formula & symmetry & theory & result \\
\hline
Cu2Y2O5 & Pmmn & r2SCAN+U & energy lowering from the most stable collinear to a spiral spin structure 0.0 meV per magnetic atom; spin-spiral rotation angle per unit length 0 ° per nm; deviation from collinearity of the nearest mutually rotated spins in the spin spiral 0.00 deg; portion of the energy cost of twisting the magnetic order offset by frustrated couplings 35 % \\
TaFe3Ir4Sb4 & P-43m & r²SCAN & energy lowering from the most stable collinear to a spiral spin structure 0.0 meV per magnetic atom; spin-spiral rotation angle per unit length 0 ° per nm; deviation from collinearity of the nearest mutually rotated spins in the spin spiral 0.00 deg \\